1. WS2, neutral S-on-W antisite defect in a sheet, calculated in a cell of 36 atoms: GGA-PBE EA 4.8 eV
2. LiCl, (110) surface slab, thickness ≈ 7 Å, Na substituted for the outermost Li: GGA-PBEsol EA 1.4 eV
3. Bi3Sb3Se3Te2S4, sheet: HSE06 calculated E_gap 1.3 eV
4. WMoSi4 (Cmmm): GGA-PBE lowest zone-centre optic mode frequency (negative when imaginary) 172.7 cm^-1
5. WRuO4(010) (Cmmm, orthorhombic), film thickness 6.8 Å: r²SCAN density of states N(E) averaged over approximately EF ± 0.2 eV 0.429 states/eV per atom
6. ordered Hf0.5Zr0.5N (P4/mmm, tetragonal): GGA-PBE (remark: doubtful) density of states N(E) averaged over approximately EF ± 0.4 eV 0.314 states/eV per atom
7. K2WCl6 (Fm-3m, cubic): GGA-PBE E_form -1.3 eV per atom [measured: formation enthalpy -1.589 eV/atom (single crystal, 298 K)]
8. ordered Cd0.5Zn0.5Se(010) (Cm, monoclinic), film thickness 8.3 Å: PBE0@PBE EA 3.4 eV
9. Al3Ag(111) (Pm-3m, cubic), film thickness 4.7 Å: RPBE work function 4.0 eV
10. In6PAs4Sb (Pm, monoclinic), neutral In vacancy (next to 2 As and 2 P), supercell size: 24 atoms, reference: pure elements: r²SCAN (remark: doubtful) ΔEf 4.0 eV
11. InAlAsBi(11-20) (R3m, rhombohedral), film thickness 15.6 Å: GGA-PBE surface energy per unit area 0.4 J/m^2
12. TaMoCN (P-6m2, hexagonal), neutral C vacancy, supercell size: 32 atoms, reference: pure elements: PET-MAD-S 1.6 (machine-learned potential) ΔEf 1.4 eV
13. TiO2-II (Pbcn), (001) surface, 4.9 Å film: GGA-PBE EA 4.5 eV [measured: TiO2 (rutile, P42/mnm): electron affinity 4 eV (single crystal, vacuum-reduced n-type, derived using Au work function 4.9 eV, Au Schottky barrier height)]
14. HfZrTiSe6, neutral Zr vacancy in a sheet, calculated in a cell of 36 atoms: revPBE work function 5.8 eV
15. chalcopyrite MgSiAs2(110) (I-42d, tetragonal), film thickness 4.2 Å: r²SCAN average nearest-neighbor distance 2.329 Å, separation of the film's two opposite outermost atomic planes 3.164 Å, shortest interatomic distance 2.235 Å
16. stishovite (SiO2), (100) facet, film thickness 4.2 Å: PBE0@PBE ionization energy 10.7 eV [measured: SiO2 (amorphous): ionisation energy 9.4 eV]